Compound & Symmetry & System & Theory & Remark & Result & measured \\
\hline
alpha-MgCl2 & R-3m & sheet, 1 layer & HSE06@PBE & - & calculated smallest direct gap 7.449 eV & bulk MgCl2 (R-3m): band gap = 9.2 eV \\
Ta₂AsP (010) surface & Imm2 & 5.1 Å thick film & PBEsol & doubtful: it includes the strain energy of another functional's geometry & surface energy 2.83 J m-2 & - \\